Compound & Case & Theory & Remark & Passivation reaction energy (negative if exothermic) exchanging atoms with Si and α-Ga (Fermi level at mid-gap of GaAs) [eV] \\
\hline
Ga dangling bond (backed by two As and one O) with Si in place of the Ga near the interface of Al2O3 on Ga-terminated GaAs(001) & GaAs side, 0.7 Å from interface 1, i.e. the upper (001) face of GaAs with cation termination meeting Al2O3 & HSE & one site in one model; a hybrid's energy for a metal is a doubtful reference; not checked against measurements & 0.73 \\